Simulation summary

amorphous 2:1:2 indium-gallium-zinc oxide, O atom (bonded to 1 In, 1 Ga and 2 Zn at 1.84 to 2.39 Å), defect-free, melt-quenched sample 6
functional: r²SCAN
remark: such values missed their lab check; a learned potential made the glass
quadrupole coupling C_Q of ¹⁷O: 4.28 MHz
field-gradient asymmetry η: 0.57

a-InGaO (In:Ga = 3:1), O atom (bonded to 4 In; 2.66 Å from the defect) at interstitial H (charge -1; as H on metal; nearest metals In at 1.9 Å, In at 1.9 Å, In at 2.4 Å, In at 3.1 Å and In at 3.2 Å)
functional: HSE06 on r2SCAN geometries
remark: such values missed their lab check; a learned potential made the glass; usually not the lowest form at this charge; the sign means little, as η is near 1
quadrupole coupling C_Q of ¹⁷O: -1.82 MHz

a-InGaO (In:Ga = 1:2), O atom (bonded to 2 In and 1 Ga; 2.83 Å from the defect) at interstitial H (charge -1; as H on metal; nearest metals Ga at 1.6 Å, Ga at 2.0 Å, Ga at 2.9 Å, Ga at 3.0 Å and In at 3.1 Å)
functional: r²SCAN
remark: such values missed their lab check; a learned potential made the glass; usually not the lowest form at this charge
quadrupole coupling C_Q of ¹⁷O: 5.28 MHz
field-gradient asymmetry η: 0.27

a-InGaO (In:Ga = 2:1), O atom (bonded to 2 In and 2 Ga at 1.89 to 2.31 Å), defect-free, melt-quenched sample 6
functional: HSE06 on r2SCAN geometries
remark: such values missed their lab check; a learned potential made the glass
quadrupole coupling C_Q of ¹⁷O: 2.49 MHz

amorphous In-Zn oxide (In:Zn = 1:2), O atom (bonded to 1 In and 3 Zn; 3.89 Å from the defect) at interstitial H (charge +1; as a hydroxyl; nearest metals Zn at 2.3 Å, Zn at 2.4 Å, In at 2.5 Å, Zn at 2.5 Å and Zn at 2.6 Å)
functional: HSE06 on r2SCAN geometries
remark: such values missed their lab check; a learned potential made the glass
quadrupole coupling C_Q of ¹⁷O: -3.25 MHz

amorphous In-Zn oxide (In:Zn = 2:1), O atom (bonded to 3 In; to 4 In without the defect; 2.29 Å from the defect) at an O vacancy holding two H (charge 0; as two H on metals; the missing O was bonded to 3 In and 1 Zn; nearest metals In at 2.0 Å, In at 2.1 Å, In at 2.4 Å, Zn at 2.7 Å and In at 3.3 Å)
functional: r²SCAN
remark: such values missed their lab check; a learned potential made the glass
quadrupole coupling C_Q of ¹⁷O: 3.22 MHz
field-gradient asymmetry η: 0.24

amorphous 3:1:1 indium-gallium-zinc oxide, O atom (bonded to 2 In and 1 Zn; 2.91 Å from the defect) at an O vacancy (charge 0; the missing O was bonded to 3 In; nearest metals In at 1.7 Å, In at 1.9 Å, In at 2.0 Å, In at 3.6 Å and Zn at 3.7 Å)
functional: HSE06 on r2SCAN geometries
remark: such values missed their lab check; a learned potential made the glass
quadrupole coupling C_Q of ¹⁷O: -5.32 MHz

amorphous In-Ga-Zn oxide (In:Ga:Zn = 2:1:3), O atom (bonded to 1 In and 3 Zn; 2.68 Å from the defect) at an O vacancy with one H 2.2 Å away (charge -1; as H on metal; the missing O was bonded to 1 Ga and 2 Zn; the metals nearest to the vacant site are In at 1.6 Å, In at 1.8 Å, Ga at 2.5 Å, Zn at 2.6 Å and Zn at 3.2 Å)
functional: r²SCAN
remark: such values missed their lab check; a learned potential made the glass; the structure isn't a minimum in HSE06; metals trap two of the electrons, and in HSE06 such forms are almost never as stable as charge +1; includes a lasting rearrangement of the glass; the sign means little, as η is near 1
quadrupole coupling C_Q of ¹⁷O: 2.07 MHz
field-gradient asymmetry η: 0.92

amorphous 1:1:4 indium-gallium-zinc oxide, O atom (bonded to 1 In and 3 Zn at 1.98 to 2.12 Å), defect-free, melt-quenched sample 5
functional: r²SCAN
remark: such values missed their lab check; a learned potential made the glass
quadrupole coupling C_Q of ¹⁷O: -2.05 MHz
field-gradient asymmetry η: 0.51

a-InZnO (In:Zn = 5:1), O atom (bonded to 2 In and 1 Zn; to 2 In and 2 Zn without the defect; 1.97 Å from the defect) at an O vacancy (charge +2; the missing O was bonded to 3 In and 1 Zn; nearest metals Zn at 2.1 Å, In at 2.4 Å, In at 2.5 Å, In at 2.6 Å and In at 3.1 Å)
functional: HSE06 on r2SCAN geometries
remark: such values missed their lab check; a learned potential made the glass
quadrupole coupling C_Q of ¹⁷O: 4.41 MHz

amorphous 2:1:1 indium-gallium-zinc oxide, O atom (bonded to 4 In at 2.09 to 2.53 Å), defect-free, melt-quenched sample 8
functional: r²SCAN
remark: such values missed their lab check; a learned potential made the glass
quadrupole coupling C_Q of ¹⁷O: -3.17 MHz
field-gradient asymmetry η: 0.67

amorphous In-Ga-Zn oxide (In:Ga:Zn = 1:3:6), O atom (bonded to 4 Zn; 3.34 Å from the defect) at interstitial H (charge +1; as a hydroxyl; nearest metals Zn at 2.5 Å, Ga at 2.7 Å, In at 2.8 Å, Zn at 3.0 Å and Zn at 3.1 Å)
functional: r²SCAN
remark: such values missed their lab check; a learned potential made the glass
quadrupole coupling C_Q of ¹⁷O: -2.48 MHz
field-gradient asymmetry η: 0.34